Calculated properties

Q: What does MGGAC give for monoclinic RbAuClF2 [C2/m, no. 12] (remark: doubtful)?
A: The hole conductivity effective mass (directional harmonic mean) is 2.724 m_e.

Task: estimate the MACE-MPA-0 (machine-learned potential) result for orthorhombic CaAg2 [Imma, no. 74] ((010) in-plane biaxial strain of -3%).
Answer: total energy per atom referenced to zero strain 14.36 meV/atom and mean in-plane stress σ∥ (positive = tensile) -3.366 GPa